Q: What does PET-MAD, on structures that it relaxed and DFT didn't give for a (001)-oriented monoclinic Hf1 Ir4 Sc2 Ti1 surface (#6) (remark: on the first side of (001), C next to Hf, Ir and Sc, O to Ir and Sc)?
A: The energy of CO's fragments side by side by a learned potential, which relaxed the structures is -2.24 eV.